r2SCAN gives AlB2-type CaGa$_2$ a volume of 22.8 Å³/atom.